Computed values

At the r²SCAN+rVV10 level, the (10-10) surface of Tb10In3Sb3 (P-62m) shows a surface energy of 1.26 J/m2.
At the r²SCAN+rVV10 level, BaSrZrSnO6(103) surface (P4/nmm) shows a surface energy of 1.58 J/m2.
At the r2SCAN level, U2ScNi9(11-26) surface (R3m) shows a surface energy of 2.03 J/m2.
At the r2SCAN level, Nb2Ni3Ga(10-12) surface (P63/mmc) shows a surface energy of 2.39 J/m2.
At the r2SCAN level, BiCu16B15Se32(102) surface (I-4) shows a surface energy of 0.25 J/m2.
According to r2SCAN, the (0001) surface of Mg4Ag5In (R-3m) has a surface energy of 1.01 J/m2.
At the PBEsol level, In2Bi(10-10) surface (P63/mmc) (remark: perhaps lowered by a distortion) shows a surface energy of 0.41 J/m2.
According to r²SCAN+rVV10, Tl2MnCl4(101) surface (I4/mmm) has a surface energy of 0.30 J/m2.